Task: estimate the HSE06 result for AlFeMn₂ (#123) (lattice fixed to that of Mn₂FeGa) (remark: doubtful: it relaxed to a cell whose proportions differ from the given one's by over 8%).
Answer: density of states within about 0.2 eV of the Fermi level 0.309 states/eV per atom, spin polarisation near the Fermi level -10.85 % and largest spin moment on one atom 4.091 μB

Task: estimate the r2SCAN result for W₂TaCN₂ (#38).
Answer: density of states within about 0.2 eV of the Fermi level 0.342 states/eV per atom, Drude plasma energy (mean over directions) 4.308 eV and resistivity times mean free path, ρλ (mean over directions) 12.81 10⁻¹⁶ Ω m²

Task: estimate the HSE06 result for RbMoSeO6 (P312) (+2% uniaxial strain along [11-20]) (remark: doubtful: the k-mesh, or the interpolation on it, may be too coarse).
Answer: density of states within about 0.2 eV of the Fermi level 0.153 states/eV per atom

Q: What does HSE06 give for Al₃CuNi₂ (#65)?
A: The density of states within about 0.2 eV of the Fermi level is 0.209 states/eV per atom.

Task: estimate the PBEsol result for FeV₃ (#223) (-2.25% equibiaxial strain in (001)).
Answer: density of states within about 0.2 eV of the Fermi level 0.786 states/eV per atom, energy relative to the unstrained cell 20.08 meV/atom and mean in-plane stress, positive in tension -12.26 GPa

Q: What does LDA give for Mo₃V₂Nb (#12)?
A: The density of states within about 0.2 eV of the Fermi level is 0.716 states/eV per atom.

Q: What does HISS give for ordered Hf₀.₅Zr₁.₅Cu (#99)?
A: The density of states within about 0.2 eV of the Fermi level is 0.418 states/eV per atom.

Task: estimate the HISS+SOC result for VNi (P4/mmm).
Answer: density of states within about 0.2 eV of the Fermi level 0.560 states/eV per atom and mean Fermi velocity 5.302 10⁵ m/s

Q: What does vdW-DF give for WGe2 (I4/mmm)?
A: The density of states within about 0.2 eV of the Fermi level is 0.347 states/eV per atom and the mean Fermi velocity is 4.468 10⁵ m/s.

Task: estimate the HSE06 result for CV₂ (#164) (strained +5.4% in shear between [0001] and [11̄00]).
Answer: density of states within about 0.2 eV of the Fermi level 0.333 states/eV per atom, mean Fermi velocity 3.261 10⁵ m/s, energy relative to the unstrained cell 3.237 meV/atom and shear stress 0.586 GPa

Q: What does HSE06 give for Mg2AuZn3 (R-3m)?
A: The density of states within about 0.2 eV of the Fermi level is 0.200 states/eV per atom.

Task: estimate the r2SCAN result for PdPtNi₂ (#123).
Answer: density of states within about 0.2 eV of the Fermi level 1.146 states/eV per atom, mean Fermi velocity 3.232 10⁵ m/s, spin polarisation near the Fermi level -70.01 % and largest spin moment on one atom 0.943 μB

Q: What does r2SCAN+D3(BJ)+SOC give for LuZrN2 (R-3m)?
A: The density of states within about 0.2 eV of the Fermi level is 0.230 states/eV per atom and the mean Fermi velocity is 8.435 10⁵ m/s.

Q: What does HSE06 give for AgSrBaGe (#160)?
A: The density of states within about 0.2 eV of the Fermi level is 0.583 states/eV per atom and the mean Fermi velocity is 2.929 10⁵ m/s.

Q: What does PBEsol+SOC give for CaAg2Sn3 (P6/mmm)?
A: The density of states within about 0.2 eV of the Fermi level is 0.406 states/eV per atom.

Task: estimate the HISS result for Cu₂IrMg (#123).
Answer: density of states within about 0.2 eV of the Fermi level 0.398 states/eV per atom and mean Fermi velocity 6.270 10⁵ m/s

Q: What does HSE06 give for La2Ag2O5 (C2/m) (-4.5% biaxial strain in the (100) plane, other dimensions held)?
A: The density of states within about 0.2 eV of the Fermi level is 0.181 states/eV per atom, the energy relative to the unstrained cell is 70.86 meV/atom and the mean in-plane stress, positive in tension is -18.65 GPa.

Task: estimate the HSE06 result for AgPt₄MgSb (#123).
Answer: density of states within about 0.2 eV of the Fermi level 0.188 states/eV per atom, shear modulus (Hill average) 57.86 GPa, Young's modulus (Hill average) 155.4 GPa, elastic constant C11 222.9 GPa, elastic constant C12 144.1 GPa and elastic constant C13 134.9 GPa

Q: What does optB88-vdW give for SnPtS2Te2 (P3m1) (+2% biaxial strain in the (0001) plane)?
A: The density of states within about 0.2 eV of the Fermi level is 0.337 states/eV per atom.

Q: What does TASK give for Nb3S3SeTe2 (Cm)?
A: The density of states within about 0.2 eV of the Fermi level is 0.796 states/eV per atom.

Q: What does WC give for WV (#227) (+1.5% equibiaxial strain in (111))?
A: The density of states within about 0.2 eV of the Fermi level is 0.904 states/eV per atom and the mean Fermi velocity is 5.083 10⁵ m/s.

Q: What does r2SCAN+D3(BJ)-ATM give for GaAlY (#187)?
A: The density of states within about 0.2 eV of the Fermi level is 0.352 states/eV per atom, the mean Fermi velocity is 6.860 10⁵ m/s, the Drude plasma energy (mean over directions) is 4.798 eV, the Drude plasma energy (in the basal plane) is 4.316 eV, the Drude plasma energy (along c) is 5.641 eV and the resistivity times mean free path, ρλ (mean over directions) is 15.80 10⁻¹⁶ Ω m².

Q: What does rVV10 give for WZr₂Si₆ (#21) (lattice fixed to that of Ta₂WSi₆)?
A: The density of states within about 0.2 eV of the Fermi level is 0.225 states/eV per atom.

Task: estimate the PBEsol result for V (Im-3m) (+1.5% uniaxial strain along [111], other dimensions held).
Answer: density of states within about 0.2 eV of the Fermi level 1.768 states/eV per atom, mean Fermi velocity 3.990 10⁵ m/s, Drude plasma energy (mean over directions) 8.300 eV, Drude plasma energy (in the basal plane) 8.283 eV, Drude plasma energy (along c) 8.334 eV and resistivity times mean free path, ρλ (mean over directions) 3.402 10⁻¹⁶ Ω m²
In the lab, unstrained V (Im-3m) shows a plasma energy of 5.2 eV, a plasma energy of 5.29 eV (from infrared Drude fit, optical) and a plasma energy of 4.92 eV (from infrared Drude fit, optical).

Task: estimate the r2SCAN+rVV10 result for Co₂MnVTa₂ (#12) (remark: doubtful).
Answer: density of states within about 0.2 eV of the Fermi level 0.875 states/eV per atom, spin polarisation near the Fermi level -4.81 % and largest spin moment on one atom 2.261 μB

Task: estimate the PBEsol result for TaHf₃N₃ (#160) (lattice fixed to that of Hf₃ZrN₃).
Answer: density of states within about 0.2 eV of the Fermi level 0.448 states/eV per atom

Task: estimate the r2SCAN result for In₄N₃As (#6) (lattice fixed to that of In₄N₃P).
Answer: density of states within about 0.2 eV of the Fermi level 0.076 states/eV per atom

Task: estimate the HSE06 result for BaFe2Si2N (I4/mmm).
Answer: density of states within about 0.2 eV of the Fermi level 0.348 states/eV per atom, spin polarisation near the Fermi level -17.06 % and largest spin moment on one atom 2.973 μB

Task: estimate the PBEsol result for SnInAg₂ (#38).
Answer: density of states within about 0.2 eV of the Fermi level 0.323 states/eV per atom, mean Fermi velocity 9.838 10⁵ m/s, shear modulus (Hill average) 18.92 GPa, Young's modulus (Hill average) 52.25 GPa, Drude plasma energy (mean over directions) 6.850 eV and resistivity times mean free path, ρλ (mean over directions) 11.91 10⁻¹⁶ Ω m²

Task: estimate the HSE06 result for Ag2CuZn (P4mm).
Answer: density of states within about 0.2 eV of the Fermi level 0.256 states/eV per atom, mean Fermi velocity 11.55 10⁵ m/s, shear modulus (Hill average) 27.07 GPa, Young's modulus (Hill average) 74.35 GPa, elastic constant C11 127.5 GPa and elastic constant C12 72.91 GPa

Q: What does r2SCAN give for Ni₂NbSi₂ (#139)?
A: The density of states within about 0.2 eV of the Fermi level is 0.524 states/eV per atom, the shear modulus (Hill average) is 91.96 GPa, the Young's modulus (Hill average) is 240.6 GPa, the elastic constant C11 is 295.0 GPa, the elastic constant C12 is 157.0 GPa and the elastic constant C13 is 160.2 GPa.

Q: What does HSE06 give for Y2Ir2Cd (Immm)?
A: The density of states within about 0.2 eV of the Fermi level is 0.343 states/eV per atom.